At the r2SCAN level, Ni2 S1 Se1 (Cmm2, orthorhombic) shows a reflectance (450 nm) of 45 %, a reflectance (550 nm) of 46 %, a reflectance (633 nm) of 55 % and a reflectance (650 nm) of 59 %. According to r2SCAN, Ag2 Al1 Ga1 (R3m, rhombohedral) has a reflectance (450 nm) of 76 %, a reflectance (550 nm) of 75 %, a reflectance (633 nm) of 76 % and a reflectance (650 nm) of 76 %. According to r2SCAN, Ca3 Pt2 Sb3 (Cmcm, orthorhombic) has a reflectance (450 nm) of 47 %, a reflectance (550 nm) of 41 %, a reflectance (633 nm) of 45 % and a reflectance (650 nm) of 45 %. According to r2SCAN, Hf2 Mn1 Zn1 (P4/mmm, tetragonal) has a reflectance (450 nm) of 47 %, a reflectance (550 nm) of 50 %, a reflectance (633 nm) of 53 % and a reflectance (650 nm) of 54 %.